Calculated properties

Formula, Space group, Case, Method, Result
BaSc2(SeO3)4, "P-1, #2", holes in the valence band, HSE06 with spin–orbit coupling, "Seebeck coefficient (1e+18 cm⁻³ doping, 300 K) 603 μV K⁻¹; Seebeck coefficient (1e+19 cm⁻³ doping, 300 K) 406 μV K⁻¹; Seebeck coefficient (1e+20 cm⁻³ doping, 300 K) 220 μV K⁻¹; Seebeck coefficient (1e+21 cm⁻³ doping, 300 K) 88 μV K⁻¹"
SrCa2As2 (strontium calcium arsenide), "P-3m1, #164", -, r²SCAN and r²SCAN+rVV10, optical dielectric constant 6.45; ε_0 − ε_∞ 6.36; n 2.54; birefringence 0.081; reflectivity below the band gap 0.189; electronic dipole polarizability 23.2 Å³ per formula unit